First-principles data

SrF<sub>2</sub>(111) surface, top Sr atom (originally bonded to 7 F) carrying 2 OCH3 (the surface has 2 F fewer), 1.29 nm² surface cell; r2SCAN+rVV10; net Bader charge on the Sr atom: 1.70 e; total net charge on the ligands (Bader): -1.66 e; outward relaxation of the Sr atom: 0.01 Å; minimum Sr-surface bond length: 2.49 Å; number of unbroken bonds between the Sr atom and the surface: 5
zinc-blende AlP, point defect Sr<sub>Al</sub>; r2SCAN; strontium Bader net charge at a total defect charge of +1: 1.42 e; strontium Bader net charge at a total defect charge of -1: 1.37 e